First-principles data

Compound  Symmetry  System  Functional  Remark  Result
Mg$_3$HgS$_4$  Pmn2$_1$  Ag on the Mg site (site 2 of 2), substituted fraction x = 1/12  LDA  -  M$_{tot}$ per cell 1 Bohr magnetons; maximum local spin moment 0.193 Bohr magnetons
tin(II) bromide  Pnma  neutral Br-site vacancy (2-fold site), tin-rich, 24 atoms/cell  r2SCAN+rVV10  -  E$_f$ 1.50 eV
Sn5BiSe6  C2/m  Pb substituting for Sn (site 3 of 3), 1 in 20  r2SCAN  doubtful: the cells may differ in a second way, such as a distortion that only some of them made, so their differences needn't come from the stated change  substitutional energy -0.53 eV
PbFCl-type NdSF(001)  -  6.8 Å thin film  r2SCAN  -  surface energy 0.57 J/m2
Y2Zn2Al  -  (100) film, about 10 Å thick (on the ordered crystal's own axes), with La for the outermost Y  PBEsol  -  mean nearest-neighbour (NN) spacing 2.739 angstrom; thickness t measured between outermost atomic centres 9.393 angstrom; distance from a substituted site to the nearest host atom in the film 3.062 angstrom
Y$_4$Ge$_7$  P2$_1$  Sn on the Ge site (site 2 of 7), substituted fraction x = 1/28  PBEsol  doubtful: the cells may differ in a second way, such as a distortion that only some of them made, so their differences needn't come from the stated change  substitutional energy 0.41 eV
SrPd2In  P63/mmc  (10-10) surface, 7.9 Å film  optB88-vdW  -  work function Φ 3.08 eV
Al3PAs2  P63mc  (10-10) surface, 10.3 Å film  mBEEF  -  electron affinity χ 3.86 eV
Ni$_8$Te  I4/mmm  -  SevenNet-0 (machine-learned potential)  -  lowest zone-center optical phonon frequency (negative if imaginary) 56.01 cm^-1
PdAu$_3$Cu$_2$In$_3$  P-62m  neutral Au on the In site, vs. pure elements, 27 atoms/cell  r2SCAN  -  E$_f$ 0.10 eV
Cd$_2$HgSe$_2$Te  Cm  As on the Se site (site 3 of 4), substituted fraction x = 1/12  r2SCAN  -  a-axis lattice constant 16.46 angstrom; unit cell dimension b 4.449 angstrom; unit-cell parameter c 10.55 angstrom; average nearest-neighbor distance at the 4-coordinate dopant site 2.582 angstrom; relative change in volume per atom -0.268 %
Ba$_2$MgP$_2$  Cmc2$_1$  -  HISS  -  calculated direct band gap 2.066 eV
SnSi3  Pm  -  HSE12s  -  D(E) averaged from about 0.4 eV below to about 0.4 eV above E$_F$ 0.080 states/eV per atom
Ru$_2$NiAg  Cmmm  Ir on the Ru site, substituted fraction x = 1/18  HSE06  doubtful: the cells may differ in a second way, such as a distortion that only some of them made, so their differences needn't come from the stated change  substitutional energy -0.39 eV
Pd3ZnO6  Cmmm  Cu substituting for Zn, 1 in 4  r2SCAN  -  M$_{tot}$ per cell 1 Bohr magnetons; maximum local spin moment 0.631 Bohr magnetons
AuZn$_5$(010)  P2$_1$/m  12.0 Å thin film  HSE06  -  work function Φ 3.94 eV